First-principles data

crystal & symmetry & case & method & remark & energy of substitution [eV] \\
\hline
HgZn2Te3 & Pm, #6 & Ga atom occupying a Zn lattice site (site 4 of 4), on 1 of 8 sublattice sites & r²SCAN+rVV10 & - & 1.11 \\
ZrNi2Si2 & I4/mmm & Sn substituting for Si, 1 in 10 & DFT-PBEsol & - & 1.97 \\
TiCoSi & P31m, #157 & Re atom occupying a Si lattice site (next to 6 Co and 3 Ti), on 1 of 9 sublattice sites & DFT-HSE06 & doubtful: it includes the strain energy of another functional's geometry & 3.50 \\
MgB7 (magnesium heptaboride) & C2/m, #12 & Sr atom occupying a Mg lattice site (2-fold site), on 1 of 8 sublattice sites & DFT-PBEsol & - & -1.04 \\
tetragonal zirconium(IV) oxide & - & Zn atom occupying a Zr lattice site, on 1 of 8 sublattice sites & DFT-r2SCAN & doubtful: it includes the strain energy of another functional's geometry & 11.04 \\
Hf3TiS2Se6 & P3m1 & Sb substituting for Se (site 4 of 6), 1 in 18 & r²SCAN+D3(BJ)-ATM+SOC & doubtful: it includes the strain energy of another functional's geometry & 2.86 \\
wurtzite zinc monoselenide & P6_3mc, #186 & Be atom occupying a Zn lattice site, on 1 of 24 sublattice sites & DFT-HSE06 & doubtful: it includes the strain energy of another functional's geometry & 0.06 \\
VNiGa & P-6m2, #187 & Al atom occupying a Ga lattice site, on 1 of 12 sublattice sites & DFT-r2SCAN & doubtful: the cells may be in different spin or electronic states, so their differences needn't come from the stated change & -1.00 \\
CaLaAuSn & F-43m, #216 & Pb atom occupying a Sn lattice site, on 1 of 8 sublattice sites & MACE-MPA-0 (machine-learned potential) & - & 0.33 \\
Hf10VSnSb4 & C2, #5 & Bi atom occupying a Sb lattice site, on 1 of 8 sublattice sites & rev-vdW-DF2 & doubtful: it includes the strain energy of another functional's geometry & 0.95 \\
GaSe & P-6m2 & Cr substituting for Ga (site 1 of 2), 1 in 16 & PET-OMat-S+D3(BJ) (machine-learned potential) & - & 1.75 \\
Zr5RuSb3 & P6_3/mcm, #193 & Ge atom occupying a Sb lattice site, on 1 of 12 sublattice sites & DFT-r2SCAN & - & -0.10 \\
hexagonal close-packed aluminium & - & substitutional Pb, on 1 of 48 sublattice sites & PET-MAD-S 1.6 (machine-learned potential) & - & 1.48 \\
Cu3AsS4 & Pmn2_1, #31 & Te atom occupying a S lattice site (site 2 of 3), on 1 of 16 sublattice sites & DFT-HSE06 & doubtful: it includes the strain energy of another functional's geometry & 0.93 \\
Sr2Rh4AgSb3 & P-4m2, #115 & Pd atom occupying a Rh lattice site (site 1 of 3), on 1 of 16 sublattice sites & BEEF-vdW & doubtful: it includes the strain energy of another functional's geometry & 0.08 \\
ZrNi4Ga & F-43m & Pb substituting for Ga, 1 in 4 & MACE-MPA-0 (machine-learned potential) & - & 1.43 \\
HfNbCS & P-6m2, #187 & Ta atom occupying a Nb lattice site, on 1 of 8 sublattice sites & DFT-HSE06 & - & 0.19 \\
Ba3NiO4 & R-3c & F substituting for O (next to 6 Ba), 1 in 16 & DFT-r2SCAN & - & -1.62 \\
Nb3B4 & C2/m, #12 & Ti atom occupying a Nb lattice site (7-fold site), on 1 of 15 sublattice sites & SG4 & doubtful: it includes the strain energy of another functional's geometry & -0.51 \\
AgAlS2 (silver thioaluminate) & P3m1, #156 & Hg atom occupying an Ag lattice site, on 1 of 9 sublattice sites & DFT (LDA) & doubtful: it includes the strain energy of another functional's geometry & 0.72 \\
La2MnIr3 & R-3m, #166 & Pt atom occupying an Ir lattice site, on 1 of 12 sublattice sites & MACE-MPA-0 (machine-learned potential) & - & -0.47 \\
ZrPt5Sb & P4/mmm & Hf substituting for Zr, 1 in 4 & mBEEF & doubtful: it includes the strain energy of another functional's geometry & -0.13 \\
Y2ZnAl & Fm-3m, #225 & Mg atom occupying a Zn lattice site, on 1 of 8 sublattice sites & r²SCAN+D3(BJ)-ATM & - & 0.32 \\
Rb2SeCl6 & Fm-3m, #225 & S atom occupying a Se lattice site, on 1 of 4 sublattice sites & DFT-r2SCAN & - & 1.16 \\
rock-salt stannous selenide & - & P atom occupying a Se lattice site, on 1 of 16 sublattice sites & DFT-PBEsol & doubtful & 0.95 \\
MgPt5As & P4/mmm, #123 & Sb atom occupying an As lattice site, on 1 of 4 sublattice sites & DFT-PBEsol & - & 0.36 \\
hexagonal chromium disilicide & - & S atom occupying a Cr lattice site, on 1 of 9 sublattice sites & r²SCAN+rVV10 & - & 4.83 \\
La2CuO4 (lanthanum copper oxide) & Cmce, #64 & K atom occupying a La lattice site, on 1 of 8 sublattice sites & r²SCAN+SOC & doubtful: it includes the strain energy of another functional's geometry & 5.51 \\
Mg5Zn3 & C2/m, #12 & Ga atom occupying a Zn lattice site (next to 8 Mg and 4 Zn), on 1 of 12 sublattice sites & DFT-HSE06 & doubtful & -0.09 \\
Cu2SnTe3 & Cm, #8 & Se atom occupying a Sn lattice site, on 1 of 5 sublattice sites & PET-OMat-S (machine-learned potential) & - & 1.12 \\
Ta2Ru5As & Pbam, #55 & Nb atom occupying a Ta lattice site, on 1 of 8 sublattice sites & DFT-HSE06 & - & 0.24 \\
Hf4InGaN2 & P-6m2, #187 & O atom occupying a N lattice site, on 1 of 8 sublattice sites & r²SCAN+rVV10 & doubtful & -0.66 \\